First-principles data

hybrid DFT (HSE06) run on 2H-AlN, Ga_{Al}–Hf_{Al} complex, charge 0, spin 1/2, about C1 symmetry, nucleus: Al with 4 N at 1.87 to 1.90 Å, 5.33 Å from the atom with the most spin (remark: the isotropic part lacks core polarization) finished: isotropic hyperfine parameter a for ²⁷Al = 25.3 MHz, ²⁷Al anisotropic hyperfine constant b (A∥ = a + 2b) = 1.23 MHz
DD-PBE0 on HSE06 geometries run on theta-Al₂O₃, N_{O}–Hᵢ complex, charge -1, spin 1/2, on the O site with 3 Al at a mean 1.83 Å, about Cs symmetry, nucleus: Al with 6 O at 1.78 to 2.03 Å, 4.69 Å from the atom with the most spin (remark: this charge is never the stable one; the isotropic part lacks core polarization) finished: isotropic hyperfine parameter a for ²⁷Al = 69.8 MHz, ²⁷Al anisotropic hyperfine constant b (A∥ = a + 2b) = 2.63 MHz